[harmonic transition-state theory on rev-vdW-DF2] the reaction Al(CH3CH(CH2)CH3)(Me-amd)* → Al(CH3CH(CH2)CH3)* + Me-amd* on Al/Ni-terminated NiAl(110), Me-amd: N,N'-dimethylacetamidinate (remark: this method missed its lab check on barriers; the saddle has no imaginary mode on a rigid slab): log10 of the forward rate constant in s⁻¹ (200 °C) = 4.9, log10 of the forward rate constant in s⁻¹ (300 °C) = 6.1, log10 of the forward rate constant in s⁻¹ (400 °C) = 6.9, log10 of the backward rate constant in s⁻¹ (300 °C, per site at unit coverages) = 10.4
[harmonic transition-state theory on optB88-vdW//rev-vdW-DF2] Co(CH2CHCH2)(CO)3* + O* → Co(CH2CHCH)(CO)3* + OH* on Co(0001) (remark: the same calculation in rev-vdW-DF2 missed its lab check on barriers): log10 of the forward rate constant in s⁻¹ (200 °C, per site at unit coverages) = 2.4, log10 of the forward rate constant in s⁻¹ (300 °C, per site at unit coverages) = 4.3, log10 of the forward rate constant in s⁻¹ (400 °C, per site at unit coverages) = 5.6, log10 of the backward rate constant in s⁻¹ (300 °C, per site at unit coverages) = 2.8
[harmonic transition-state theory on RPBE//rev-vdW-DF2] formation of one Al adatom and one surface-bound acac ligand from Al(acac) adsorbed on Ru(0001), acac: acetylacetonate (remark: DFT didn't follow the whole path): log10 of the forward rate constant in s⁻¹ (200 °C) = -0.1, log10 of the forward rate constant in s⁻¹ (300 °C) = 2.2, log10 of the forward rate constant in s⁻¹ (400 °C) = 3.8, log10 of the backward rate constant in s⁻¹ (300 °C, per site at unit coverages) = 9.6
[harmonic transition-state theory on rev-vdW-DF2] reaction H2* + Cl* → HCl* + H* on N/Ti-terminated TiN(100) (remark: this method missed its lab check on barriers; freeing the products takes more than this barrier; a reactant or product has no intact minimum): log10 of the forward rate constant in s⁻¹ (200 °C, per site at unit coverages) = -5.9, log10 of the forward rate constant in s⁻¹ (300 °C, per site at unit coverages) = -2.7, log10 of the forward rate constant in s⁻¹ (400 °C, per site at unit coverages) = -0.4
[harmonic transition-state theory on r²SCAN+rVV10//rev-vdW-DF2] *SiI2CH2CHCH2 → *SiICH2CHCH2 + *I on the Ni/Si-terminated NiSi(111) facet (remark: the same calculation in rev-vdW-DF2 missed its lab check on barriers): log10 of the forward rate constant in s⁻¹ (200 °C) = 11.6, log10 of the forward rate constant in s⁻¹ (300 °C) = 11.8, log10 of the forward rate constant in s⁻¹ (400 °C) = 11.9
[harmonic transition-state theory on r²SCAN+rVV10//rev-vdW-DF2] reaction Al(iPr-amd)(CH3)2* → Al(iPr-amd)(CH3)* + CH3* on Cu(111), iPr-amd: N,N'-diisopropylacetamidinate (remark: the same calculation in rev-vdW-DF2 missed its lab check on barriers): log10 of the forward rate constant in s⁻¹ (200 °C) = 4.8, log10 of the forward rate constant in s⁻¹ (300 °C) = 5.8, log10 of the forward rate constant in s⁻¹ (400 °C) = 6.6, log10 of the backward rate constant in s⁻¹ (300 °C, per site at unit coverages) = 3.8, log10 of the reaction probability per collision from the gas (300 °C) = -2.2
[harmonic transition-state theory on optB88-vdW//rev-vdW-DF2] the reaction P2* → 2 P* on Al/Sc-terminated Al3Sc(111) (remark: the same calculation in rev-vdW-DF2 missed its lab check on barriers): log10 of the forward rate constant in s⁻¹ (200 °C) = 8.6, log10 of the forward rate constant in s⁻¹ (300 °C) = 9.3, log10 of the forward rate constant in s⁻¹ (400 °C) = 9.8, log10 of the backward rate constant in s⁻¹ (300 °C, per site at unit coverages) = 3.7
[harmonic transition-state theory on rev-vdW-DF2] SiBr2CH3* dissociation to CH3* + SiBr2* on NbSi2(10-12)-Si (remark: this method missed its lab check on barriers): log10 of the forward rate constant in s⁻¹ (200 °C) = 1.7, log10 of the forward rate constant in s⁻¹ (300 °C) = 3.5, log10 of the forward rate constant in s⁻¹ (400 °C) = 4.8, log10 of the backward rate constant in s⁻¹ (300 °C, per site at unit coverages) = 3.8
[harmonic transition-state theory on rev-vdW-DF2] SiHF* → SiH* + F* on C49 TiSi2(021) (Si-terminated, a < c < b setting) (remark: this method missed its lab check on barriers): log10 of the forward rate constant in s⁻¹ (200 °C) = 6.8, log10 of the forward rate constant in s⁻¹ (300 °C) = 7.9, log10 of the forward rate constant in s⁻¹ (400 °C) = 8.6, log10 of the backward rate constant in s⁻¹ (300 °C, per site at unit coverages) = 5.5
[harmonic transition-state theory on r²SCAN+rVV10//rev-vdW-DF2] *Al(CH3)3 decomposition to *Al(CH3)2 + *CH3 over the Al-terminated (001) facet of θ-phase CuAl2 with acetylacetonate (acac) preadsorbed at 1.6 nm⁻², 1.83 nm² cell, acac: acetylacetonate (remark: the same calculation in rev-vdW-DF2 missed its lab check on clean surfaces' barriers; the surface itself rearranges; may be too fast, as any rise to the separated fragments isn't counted): log10 of the forward rate constant in s⁻¹ (200 °C) = 8.6, log10 of the forward rate constant in s⁻¹ (300 °C) = 9.2, log10 of the forward rate constant in s⁻¹ (400 °C) = 9.6
[harmonic transition-state theory on r²SCAN+rVV10//rev-vdW-DF2] the reaction cyclo[C(CH3)CH2CH2CHCHCH]* → cyclo[C(CH3)CH2CHCHCHCH]* + H* on Mo(110) (remark: the same calculation in rev-vdW-DF2 missed its lab check on barriers): log10 of the forward rate constant in s⁻¹ (200 °C) = 11.1, log10 of the forward rate constant in s⁻¹ (300 °C) = 11.5, log10 of the forward rate constant in s⁻¹ (400 °C) = 11.8, log10 of the backward rate constant in s⁻¹ (300 °C, per site at unit coverages) = 4.4, log10 of the reaction probability per collision from the gas (300 °C) = 0.0
[harmonic transition-state theory on RPBE//rev-vdW-DF2] the reaction SiI3CH2CHCH2* → CH2CHCH2* + SiI3* on Si-terminated NiSi2(111) (remark: only an estimate, as no saddle converged; the reactant is unbound in this method, so this means little): log10 of the forward rate constant in s⁻¹ (200 °C) = 4.5, log10 of the forward rate constant in s⁻¹ (300 °C) = 6.3, log10 of the forward rate constant in s⁻¹ (400 °C) = 7.6
[harmonic transition-state theory on rev-vdW-DF2] *SiHCH3 → *SiCH3 + *H on the Co/Si-terminated CoSi2(110) facet (remark: this method missed its lab check on barriers): log10 of the forward rate constant in s⁻¹ (200 °C) = 11.8, log10 of the forward rate constant in s⁻¹ (300 °C) = 12.1, log10 of the forward rate constant in s⁻¹ (400 °C) = 12.3, log10 of the backward rate constant in s⁻¹ (300 °C, per site at unit coverages) = 8.6
[harmonic transition-state theory on RPBE//rev-vdW-DF2] reaction AlH(N(CH3)2)2* → Al(N(CH3)2)2* + H* on Al-terminated RuAl(100): log10 of the forward rate constant in s⁻¹ (200 °C) = 2.1, log10 of the forward rate constant in s⁻¹ (300 °C) = 4.1, log10 of the forward rate constant in s⁻¹ (400 °C) = 5.6, log10 of the backward rate constant in s⁻¹ (300 °C, per site at unit coverages) = 10.9, log10 of the reaction probability per collision from the gas (300 °C) = -0.1
[harmonic transition-state theory on optB88-vdW//rev-vdW-DF2] the reaction AlHCl2* → AlCl2* + H* on W(110) (remark: the same calculation in rev-vdW-DF2 missed its lab check on barriers): log10 of the forward rate constant in s⁻¹ (200 °C) = 11.3, log10 of the forward rate constant in s⁻¹ (300 °C) = 11.6, log10 of the forward rate constant in s⁻¹ (400 °C) = 11.9, log10 of the reaction probability per collision from the gas (300 °C) = 0.0
[harmonic transition-state theory on optB88-vdW//rev-vdW-DF2] loss of one H atom from adsorbed CH2OH to the Rh(111) surface, leaving HCHO* and H* (remark: the same calculation in rev-vdW-DF2 missed its lab check on barriers): log10 of the forward rate constant in s⁻¹ (200 °C) = 7.0, log10 of the forward rate constant in s⁻¹ (300 °C) = 8.1, log10 of the forward rate constant in s⁻¹ (400 °C) = 8.8, log10 of the backward rate constant in s⁻¹ (300 °C, per site at unit coverages) = 5.7
[harmonic transition-state theory on optB88-vdW//rev-vdW-DF2] the reaction CH2CHCH2* + O* → CH2CHCH* + OH* on Ni(111) (remark: the same calculation in rev-vdW-DF2 missed its lab check on barriers): log10 of the forward rate constant in s⁻¹ (200 °C, per site at unit coverages) = 0.6, log10 of the forward rate constant in s⁻¹ (300 °C, per site at unit coverages) = 2.7, log10 of the forward rate constant in s⁻¹ (400 °C, per site at unit coverages) = 4.3, log10 of the backward rate constant in s⁻¹ (300 °C, per site at unit coverages) = 4.6
[harmonic transition-state theory on r²SCAN+rVV10//rev-vdW-DF2] decomposition of adsorbed CHCHO to adsorbed HCO and adsorbed CH on the Ir(211) surface (remark: the same calculation in rev-vdW-DF2 missed its lab check on barriers): log10 of the forward rate constant in s⁻¹ (200 °C) = 2.7, log10 of the forward rate constant in s⁻¹ (300 °C) = 4.5, log10 of the forward rate constant in s⁻¹ (400 °C) = 5.7, log10 of the backward rate constant in s⁻¹ (300 °C, per site at unit coverages) = -1.1
[harmonic transition-state theory on rev-vdW-DF2] Al(CH3CH(CH2)CH3)Br2* → Al(CH3CH(CH2)CH3)Br* + Br* on the Al-terminated γ-TiAl(110) surface (remark: this method missed its lab check on barriers): log10 of the forward rate constant in s⁻¹ (200 °C) = 11.5, log10 of the forward rate constant in s⁻¹ (300 °C) = 11.7, log10 of the forward rate constant in s⁻¹ (400 °C) = 11.9, log10 of the backward rate constant in s⁻¹ (300 °C, per site at unit coverages) = 12.3, log10 of the reaction probability per collision from the gas (300 °C) = 0.0
[harmonic transition-state theory on rev-vdW-DF2] the reaction HCO* → CH* + O* on Ni-terminated δ-Ni2Si(100) (axes b < a < c) (remark: this method missed its lab check on barriers): log10 of the forward rate constant in s⁻¹ (200 °C) = 2.1, log10 of the forward rate constant in s⁻¹ (300 °C) = 3.9, log10 of the forward rate constant in s⁻¹ (400 °C) = 5.3, log10 of the backward rate constant in s⁻¹ (300 °C, per site at unit coverages) = 3.0
[harmonic transition-state theory on rev-vdW-DF2] reaction Ir(acac)3* + H* → Ir(acac)2* + Hacac* on Al/Ir-terminated IrAl(110), Hacac: acetylacetone (enol), acac: acetylacetonate (remark: this method missed its lab check on barriers; the path may rise further; only an estimate, as no saddle converged): log10 of the forward rate constant in s⁻¹ (200 °C, per site at unit coverages) = 0.5, log10 of the forward rate constant in s⁻¹ (300 °C, per site at unit coverages) = 2.5, log10 of the forward rate constant in s⁻¹ (400 °C, per site at unit coverages) = 3.9, log10 of the backward rate constant in s⁻¹ (300 °C, per site at unit coverages) = -10.8
[harmonic transition-state theory on r²SCAN+rVV10//rev-vdW-DF2] the reaction Co(acac)* + H* → Co* + Hacac* on Co/Si-terminated CoSi(100), Hacac: acetylacetone (enol), acac: acetylacetonate (remark: the same calculation in rev-vdW-DF2 missed its lab check on barriers; the energy of spin polarization is rev-vdW-DF2's; may be too high, as its change with spin is borrowed; the saddle is only one stage's, and another may be higher; DFT didn't follow the whole path; the slab's lower magnetic state isn't used): log10 of the forward rate constant in s⁻¹ (200 °C, per site at unit coverages) = -9.6, log10 of the forward rate constant in s⁻¹ (300 °C, per site at unit coverages) = -5.7, log10 of the forward rate constant in s⁻¹ (400 °C, per site at unit coverages) = -3.0, log10 of the backward rate constant in s⁻¹ (300 °C, per site at unit coverages) = 3.9
[harmonic transition-state theory on r²SCAN+rVV10//rev-vdW-DF2] CHNH2* decomposition to NH2* and CH* over the N-terminated (10-11) facet of epsilon-TaN (remark: the same calculation in rev-vdW-DF2 missed its lab check on barriers): log10 of the forward rate constant in s⁻¹ (200 °C) = 9.2, log10 of the forward rate constant in s⁻¹ (300 °C) = 9.9, log10 of the forward rate constant in s⁻¹ (400 °C) = 10.4, log10 of the backward rate constant in s⁻¹ (300 °C, per site at unit coverages) = -5.7
[harmonic transition-state theory on RPBE//rev-vdW-DF2] the reaction TaBr3* → TaBr2* + Br* on Si-terminated TaSi2(10-12) (remark: the surface itself rearranges): log10 of the forward rate constant in s⁻¹ (200 °C) = 10.9, log10 of the forward rate constant in s⁻¹ (300 °C) = 11.2, log10 of the forward rate constant in s⁻¹ (400 °C) = 11.4